[r2SCAN shifted to the HSE06 gap] Na2LiHgF6 (space group P1): refractive index in the long-wavelength limit = 1.75, ε_inf = 3.05, refractive index at a wavelength of 589 nm = 1.76, birefringence Δn at long wavelengths = 0.360, birefringence Δn at 589 nm = 0.774, energy at which direct absorption first reaches 1 per micrometre = 1.68 eV
[r2SCAN+rVV10 shifted to the HSE06 gap] CaAs2S4 (space group P1): refractive index in the long-wavelength limit = 2.76, ε_inf = 7.63, refractive index at a wavelength of 589 nm = 3.23, birefringence Δn at long wavelengths = 0.456, birefringence Δn at 589 nm = 0.942, energy at which direct absorption first reaches 1 per micrometre = 1.99 eV
[r2SCAN shifted to the HSE06 gap] CsRbCdPb (space group P21/m): refractive index in the long-wavelength limit = 3.38, ε_inf = 11.4, refractive index at a wavelength of 589 nm = 3.63, birefringence Δn at long wavelengths = 0.742, birefringence Δn at 589 nm = 1.417, energy at which direct absorption first reaches 1 per micrometre = 0.79 eV
[r2SCAN+rVV10 shifted to the HSE06 gap] C18H16FNO (space group P21): refractive index in the long-wavelength limit = 1.79, ε_inf = 3.20, refractive index at a wavelength of 589 nm = 1.85, birefringence Δn at long wavelengths = 0.240, birefringence Δn at 589 nm = 0.292, V-number = 19
[r2SCAN+rVV10 shifted to the HSE06 gap] lanthanum yttrium sulfide (LaYS3) (space group Pnma): refractive index in the long-wavelength limit = 2.43, ε_inf = 5.89, refractive index at a wavelength of 589 nm = 2.56, birefringence Δn at long wavelengths = 0.075, birefringence Δn at 589 nm = 0.089, V-number = 14
[r2SCAN shifted to the HSE06 gap] Nd2B8O15 (space group P2/c): refractive index in the long-wavelength limit = 1.79, ε_inf = 3.19, refractive index at a wavelength of 589 nm = 1.80, birefringence Δn at long wavelengths = 0.008, birefringence Δn at 589 nm = 0.008, V-number = 76
[r2SCAN+rVV10 shifted to the HSE06 gap] NaLi2LaBr6 (space group R3): refractive index in the long-wavelength limit = 1.79, ε_inf = 3.19, refractive index at a wavelength of 589 nm = 1.82, birefringence Δn at long wavelengths = 0.012, birefringence Δn at 589 nm = 0.013, V-number = 36
[r2SCAN+rVV10 shifted to the HSE06 gap] HfNb6Cl18 (space group R-3): refractive index in the long-wavelength limit = 2.55, ε_inf = 6.50, refractive index at a wavelength of 589 nm = 2.04, birefringence Δn at long wavelengths = 0.004, birefringence Δn at 589 nm = 0.029, energy at which direct absorption first reaches 1 per micrometre = 1.55 eV
[r2SCAN shifted to the HSE06 gap + SOC] Rb6PbBr8 (space group R-3): refractive index in the long-wavelength limit = 1.75, ε_inf = 3.06, refractive index at a wavelength of 589 nm = 1.80, birefringence Δn at long wavelengths = 0.005, birefringence Δn at 589 nm = 0.007, V-number = 20
[r2SCAN shifted to the HSE06 gap] WFeGe (space group F-43m): refractive index in the long-wavelength limit = 4.67, ε_inf = 21.8, refractive index at a wavelength of 589 nm = 6.31, energy at which direct absorption first reaches 1 per micrometre = 1.83 eV, calculated offset of the absorption onset above the band gap = 1.00 eV, energy at which direct absorption first reaches 10 per micrometre = 2.20 eV
[r2SCAN shifted to the HSE06 gap] Cs2LiFeH6 (space group P-3m1): refractive index in the long-wavelength limit = 1.71, ε_inf = 2.94, refractive index at a wavelength of 589 nm = 1.74, birefringence Δn at long wavelengths = 0.013, birefringence Δn at 589 nm = 0.016, V-number = 34
[r2SCAN+rVV10 shifted to the HSE06 gap] cinnabar-type mercury telluride: refractive index in the long-wavelength limit = 3.73, ε_inf = 13.9, refractive index at a wavelength of 589 nm = 5.81, birefringence Δn at long wavelengths = 0.406, birefringence Δn at 589 nm = 1.577, energy at which direct absorption first reaches 1 per micrometre = 1.20 eV; vs expt.: HgTe (F-43m): refractive index = 3.7; HgTe (zincblende, F-43m): electronic permittivity = 14
[r2SCAN+U+rVV10 shifted to the HSE06 gap] SrPbMn2Cl8 (space group I-4m2): refractive index in the long-wavelength limit = 1.78, ε_inf = 3.16, refractive index at a wavelength of 589 nm = 1.82, birefringence Δn at long wavelengths = 0.030, birefringence Δn at 589 nm = 0.031, V-number = 28
[r2SCAN+rVV10 shifted to the HSE06 gap] RbAgPbCl6 (space group P312): refractive index in the long-wavelength limit = 1.81, ε_inf = 3.29, refractive index at a wavelength of 589 nm = 1.79, birefringence Δn at long wavelengths = 0.052, birefringence Δn at 589 nm = 0.004, energy at which direct absorption first reaches 1 per micrometre = 1.88 eV
[r2SCAN+rVV10 shifted to the HSE06 gap] RbCaPSe4 (space group P21/m): refractive index in the long-wavelength limit = 2.23, ε_inf = 4.97, refractive index at a wavelength of 589 nm = 2.35, birefringence Δn at long wavelengths = 0.091, birefringence Δn at 589 nm = 0.126, energy at which direct absorption first reaches 1 per micrometre = 2.95 eV
[r2SCAN+rVV10 shifted to the HSE06 gap] NaLi2AsBr6 (space group R3): refractive index in the long-wavelength limit = 2.14, ε_inf = 4.57, refractive index at a wavelength of 589 nm = 2.26, birefringence Δn at long wavelengths = 0.011, birefringence Δn at 589 nm = 0.016, V-number = 12